First-principles data

[HISS] Sc3Hf3MnBi2 [P-62m], neutral bismuth-site vacancy, 27-atom cell: N(E) within ~0.4 eV of E_F = 0.456 states/eV per atom, near-E_F spin polarization = 36.08 %, total magnetization of the cell = 8.237 μ_B, max. atomic spin moment m_s = 3.484 μ_B
[HLE17] Rb2CaBr4 [C2/m], (110) face, 8.2 Å film: valence band maximum below the vacuum level = 7.76 eV
[DFT (LDA)] Y5ScIn2N2 [I4/mmm] (remark: doubtful: it includes the strain energy of another functional's geometry): mixing enthalpy with respect to Pm-3m Sc3InN and Pm-3m Y3InN = 12.88 meV per atom
[DFT-r2SCAN] LaZn3Al [I4mm], (100) face, 6.5 Å film: N(E) within ~0.2 eV of E_F = 0.637 states/eV per atom
[DFT-HSE06] CdZn3Se2Te2 [P3m1], (11-20) face, 8.4 Å film: CBM depth below vacuum = 3.46 eV
[DFT-PBEsol] stannite Cu2ZnSiTe4 [I-42m], Se substituting for Cu, 1 in 10: substitution energy E_sub = 1.56 eV
[DFT-HSE06] GdPd2O4 [I4_1/a], neutral carbon interstitial defect, 28-atom cell, from the pure elements (remark: doubtful: it includes the strain energy of another functional's geometry): formation energy E_f = 1.06 eV
[GAM] BeCuS2 [P-4m2]: N(E) within ~0.4 eV of E_F = 0.549 states/eV per atom
[PET-MAD-S 1.6 (machine-learned potential)] Ti6Rh7Al16 [Fm-3m], neutral antisite aluminum on the rhodium sublattice (site 1 of 2), 29-atom cell, from the pure elements: formation energy E_f = 2.94 eV
[mBEEF] CaBi2O4 [R-3m], ultrathin sheet, 1 layer: orientationally averaged effective hole mass (harmonic average) = 1.094 m_0
[DFT-r2SCAN] Cs2IrFCl5 [I4mm], neutral native fluorine interstitial, 36-atom cell: total magnetization of the cell = 2.993 μ_B, max. atomic spin moment m_s = 0.562 μ_B
[r²SCAN+D3(BJ)+SOC] AgCuAu2Sn2 [Cmme], (010) face, 6.6 Å film (remark: doubtful): N(E) within ~0.2 eV of E_F = 0.311 states/eV per atom